Si, complex of a zinc substitutional and an indium substitutional, charge 0, spin 1/2, about Cs symmetry, nucleus: Si with 1 Zn at 2.32 Å and 3 Si at 2.33 to 2.36 Å, 4.07 Å from the atom with the most spin by r²SCAN on HSE06 geometries (remark: the cell is far too small for this state) -> site spin magnetisation (Voronoi-cell integration) 0.002 electrons